compound; theory; remark; result
the reaction CH3NC(CH3)NCH* → CH3NC(CH3)NC* + H* on Ru(0001); harmonic transition-state theory on r2SCAN+rVV10//rev-vdW-DF2; the same calculation in rev-vdW-DF2 missed its lab check on barriers; "log₁₀ of the forward rate constant kf (s⁻¹) at 200 °C 8.7; log₁₀ of the forward rate constant kf (s⁻¹) at 300 °C 9.5; log₁₀ of the forward rate constant kf (s⁻¹) at 400 °C 10.0; log10(k_rev/s⁻¹) at 300 °C, per site at unit coverages 7.0"
the reaction SiH3OH* → SiH2OH* + H* on Mo(111); harmonic transition-state theory on RPBE//rev-vdW-DF2; it probably has a faster way to split; "log₁₀ of the forward rate constant kf (s⁻¹) at 200 °C 12.8; log₁₀ of the forward rate constant kf (s⁻¹) at 300 °C 12.8; log₁₀ of the forward rate constant kf (s⁻¹) at 400 °C 12.9; log10(k_rev/s⁻¹) at 300 °C, per site at unit coverages 1.0; log₁₀ of the surface reaction probability per collision from the gas phase at 300 °C 0.0"